ScF3(100) at its sixfold site, reaction Sc* + 3 F* + 3 H(Me2amd)(g) → Sc vacancy + Sc(Me2amd)3(g) + 3 HF(g) (Me2amd = N,N'-dimethylacetamidinate) at a top Sc atom (originally bonded to 6 F), 1.62 nm² cell by RPBE//r²SCAN+rVV10 (remark: r2SCAN+rVV10 missed its lab check on which materials etch; includes a rearrangement of the surface; the vacancy's form may be peculiar to r2SCAN+rVV10) => ΔE_rxn per atom removed (overall reaction) 6.02 eV
BaF2(111) slab, reaction Ba* + 2 F* + 2 CH4(g) → Ba vacancy + Ba(CH3)2(g) + 2 HF(g) at a top Ba atom (originally bonded to 7 F), 1.48 nm² cell by ωB97M-V//r²SCAN+rVV10 (remark: r2SCAN+rVV10 missed its lab check on which materials etch) => ΔE_rxn per atom removed (overall reaction) 11.95 eV
amorphous HfOF2, reaction Hf* + 4 F* + Zn(C2H5)2(g) → Hf vacancy + HfF3(C2H5)(g) + ZnF(C2H5)(g) at a top Hf atom (originally bonded to 6 F), 1.39 nm² cell by RPBE//r²SCAN+rVV10 (remark: r2SCAN+rVV10 missed its lab check on which materials etch; one site of one small amorphous model) => ΔE_rxn per atom removed (overall reaction) 1.79 eV
α-AlF3(01-12) with one added AlF3 unit, reaction Al* + 3 F* + 2 N2H4(g) → AlF3(N2H4)2(g) at the added Al atom (originally bonded to 5 F), 1.92 nm² cell by rev-vdW-DF2//r²SCAN+rVV10 (remark: not checked against measurements) => ΔE_rxn per atom removed (overall reaction) 0.16 eV
chlorinated (-111)-oriented slab of monoclinic HfO2 with 9.2 × 10¹⁴ chlorine atoms per cm², reaction Hf* + 4 Cl* + CH3COOH(g) → Hf vacancy + HfCl3(CH3COO)(g) + HCl(g) at a top Hf atom (originally bonded to 4 O and 3 Cl), 1.31 nm² cell by rev-vdW-DF2//r²SCAN+rVV10 (remark: r2SCAN+rVV10 missed its lab check on which materials etch; includes the strain of a crowded layer; may include a rearrangement of the surface) => ΔE_rxn per atom removed (overall reaction) 0.79 eV
GaF3(01-12) at its fivefold site, reaction Ga* + 3 F* + 3 SiBr4(g) → Ga vacancy + GaBr3(g) + 3 SiFBr3(g) at a top Ga atom (originally bonded to 5 F), 2.01 nm² cell by ωB97M-V//r²SCAN+rVV10 (remark: r2SCAN+rVV10 missed its lab check on which materials etch) => ΔE_rxn per atom removed (overall reaction) 1.35 eV
bulk Sc2O3 in Ia-3, etch reaction 1/2 Sc2O3(s) + 3 CH3COOH(g) → Sc(CH3COO)3(g) + 1.5 H2O(g) by RPBE//r²SCAN+rVV10 (remark: only r2SCAN+rVV10 has a lab check's verdict) => ΔE_rxn per atom removed (overall reaction) 0.01 eV
LaCl3 (bulk) in P63/m, etch reaction LaCl3(s) + 2 C2H6(g) → LaCl(C2H5)2(g) + 2 HCl(g) by HSE06-D3(BJ)//r²SCAN+rVV10 (remark: only r2SCAN+rVV10 has a lab check's verdict) => ΔE_rxn per atom removed (overall reaction) 8.92 eV
surface-fluorinated monoclinic ZrO2(-111) (F coverage: 18.0 atoms/nm²), reaction Zr* + 4 F* + Hhfac(g) → Zr vacancy + ZrF3(hfac)(g) + HF(g) at a top Zr atom (originally bonded to 6 F; already out on the surface, 6.4 Å from its lattice site), in a rebuilt form of the surface, 1.33 nm² cell by rev-vdW-DF2//r²SCAN+rVV10 (remark: r2SCAN+rVV10 missed its lab check on which materials etch; the surface has many rebuilt forms, and lower ones may exist; the surface is metastable, as it has a lower form) => ΔE_rxn per atom removed (overall reaction) 2.03 eV
surface-fluorinated rutile-type SnO2(110) with an areal F density of 9.3 nm⁻², reaction Sn* + 4 F* + 4 Htfac(g) → Sn vacancy + Sn(tfac)4(g) + 4 HF(g) (tfac = trifluoroacetylacetonate) at a top Sn atom (originally bonded to 5 O and 1 F), 1.29 nm² cell by HSE06-D3(BJ)//r²SCAN+rVV10 (remark: r2SCAN+rVV10 missed its lab check on which materials etch; sensitive to the slab's thickness; the last uptake includes an O atom's return to its site) => ΔE_rxn per atom removed (overall reaction) 5.88 eV
SrF2 (bulk) in Fm-3m, etch reaction SrF2(s) + HNMe2(g) → SrF(NMe2)(g) + HF(g) by HSE06-D3(BJ)//r²SCAN+rVV10 (remark: only r2SCAN+rVV10 has a lab check's verdict) => ΔE_rxn per atom removed (overall reaction) 6.21 eV
adsorbate-free hexagonal La2O3(0001) surface, reaction La* + 3 CH3COOH(g) → La vacancy holding 3 H + La(CH3COO)3(g) at a top La atom (originally bonded to 6 O), 1.20 nm² cell by HSE06-D3(BJ)//r²SCAN+rVV10 (remark: r2SCAN+rVV10 missed its lab check on which materials etch) => ΔE_rxn per atom removed (overall reaction) -1.28 eV